Simulation summary

We ran DFT (PBEsol) on Cd4BeS5 in I-4m2 (remark: doubtful) and found that its total (electronic + ionic) dielectric constant is 9.9.

When alpha-Bi2O3 is calculated with vdW-DF3-opt1, the calculated band-gap energy is 2.34 eV. Experiment gives it a band gap of 2.8 eV (approximate).

When monoclinic ordered SrBr0.75Cl1.25 in Pm, monoclinic is calculated with DFT (PBEsol) (remark: without LO-TO splitting), the highest Γ-point phonon frequency is 202 1/cm.

We ran r2SCAN meta-GGA on rhombohedral AlGa3As2Sb2 in R3m, rhombohedral (+2% uniaxial strain along [1-100]) and found that its lowest zone-center optical phonon frequency (negative if imaginary) is 41.86 1/cm.

We ran HSE06 hybrid DFT on tetragonal CaCu2GeTe4 in I-42m, tetragonal and found that its lowest zone-center optical phonon frequency (negative if imaginary) is 29.25 1/cm.

When trigonal Li3FrS2 in P-3m1, trigonal (+2% biaxial strain in the (10-10) plane) is calculated with r²SCAN+D4+SOC, the atomic volume is 33.6 A^3/atom.

When tetragonal Ti3HfC2N2 in I4/mmm, tetragonal is calculated with r²SCAN+D3(BJ), the mean density of states in a window of roughly ±0.2 eV centred on EF is 0.307 states/eV per atom.

We ran HSE06 hybrid DFT on orthorhombic Ni5Sb in Cmmm, orthorhombic (remark: without LO-TO splitting) and found that its highest Γ-point phonon frequency is 269 1/cm.

When BaYPt2 in Amm2 is calculated with SCAN+rVV10 (remark: doubtful: it includes the strain energy of another functional's geometry), the formation energy is -1.01 eV/atom.

We ran HSE06 hybrid DFT on triclinic SnMnF6 in P-1, triclinic (on the lattice of CuSnF6) and found that its calculated band-gap energy is 3.81 eV.

We ran HSE06 hybrid DFT on tetragonal AlNi2Pt in I-4m2, tetragonal and found that its formation energy is -0.68 eV/atom.

We ran r²SCAN+rVV10 on NaO3 in P21 (+1% uniaxial strain along [001], other dimensions held) and found that its calculated band-gap energy is 0.00 eV.